Computed values

[DFT-PBEsol] Al2GaPAs2 (space group No. 44): lowest optical phonon at the zone centre (negative if imaginary) = 90.70 cm⁻¹
[DFT (LDA)] In5AlP4Sb2 (space group No. 156) (remark: doubtful: it includes the strain energy of another functional's geometry): formation energy = -0.16 eV per atom
[HSE06+D3(BJ)] C12H12Br4CuN2 (space group No. 2), under 4 GPa: theoretical band gap = 0.00 eV
[DFT-r2SCAN] Mg2Ge (space group P4/nmm): volume = 20.2 Å³ per atom